C2 Fe1 N2 S2 in P$\bar{1}$, triclinic
functional: r²SCAN+rVV10
remark: doubtful
formation energy per atom: 0.05 eV per atom

Mo1 Nb1 Ta4 in P3m1, trigonal
functional: PET-OMat-S (machine-learned potential)
formation energy per atom: -0.05 eV per atom

PbGa2S2Se2 in Cccm
functional: optB88-vdW
formation energy per atom: -0.71 eV per atom

Fe5 Pt1 in Cmmm, orthorhombic
functional: rev-vdW-DF2
remark: doubtful: it includes the strain energy of another functional's geometry
formation energy per atom: -0.03 eV per atom

Ga2 Pd1 Y3 in P4/mmm, tetragonal
functional: DFT-HSE06
formation energy per atom: -0.79 eV per atom

Cd1 O8 Zn7 in P3m1, trigonal
functional: DFT-PBEsol
formation energy per atom: -1.39 eV per atom

Hg4 S1 Se2 Te1 in Pmm2, orthorhombic
functional: PET-OMAD-S (machine-learned potential)
formation energy per atom: -0.17 eV per atom

Cr1 Ir1 Se1 in Cmcm, orthorhombic
functional: vdW-DF2
formation energy per atom: -0.30 eV per atom